Computed values

crystal & symmetry & system & functional & result \\
\hline
Ti4C3 & C2/m & - & DFT-r2SCAN & ΔHf -0.94 eV per atom \\
Zr₅CN₄ & R-3m & F interstitial & DFT-r2SCAN & binding energy of a single interstitial F atom 0.59 eV; ΔV on adding one F atom 11.3 Å^3; change in the cell's net magnetic moment due to a single fluorine interstitial 0.00 Bohr magnetons \\
hexagonal HoInO₃ & - & - & DFT-r2SCAN & bulk modulus B0 164 GPa \\
ordered Mg₀.₂₅Cd₀.₇₅Te & P-43m & - & DFT-HSE06 & calculated direct band gap 1.99 eV \\
Ra₃Sc₄O₉ & R-3m & - & DFT-r2SCAN & ΔHf -3.44 eV per atom \\
6R-CaSi2 & R-3m & - & DFT-r2SCAN & shear modulus μ 44 GPa; Young's modulus of elasticity 107 GPa \\
Sc₂HfN₃ & P-3m1 & (11-22) surface plane, sites: 1 & RPA, on RPBE's structures & E_ads(H) from the RPA -1.41 eV; E_ads(S) from the RPA -4.11 eV; RPA adsorption energy of H relative to that of S 2.70 eV \\
Bi3InS6 & P21/m & - & rev-vdW-DF2 & density 6.32 g/cc; E_hull (compound itself excluded from the hull) 38 meV atom⁻¹ \\
natisite-type lithium titanosilicate & - & - & r²SCAN+rVV10 & calculated direct band gap 4.14 eV \\
SrSnGeO₅ & P-1 & - & DFT-r2SCAN & magnetic moment 0.00 Bohr magnetons per atom \\
B3 beryllium telluride & - & Sn-for-Te substitution & the study of a defect (r²SCAN, against HSE06's band edges) & defect formation energy E_f (EF at midgap, most favorable chemical potentials) 2.58 eV \\
Ru3Ge7 & Im-3m & neutral Ru vacancy & DFT-r2SCAN & M_tot(with vacancy) − M_tot(pristine) 0.00 Bohr magnetons \\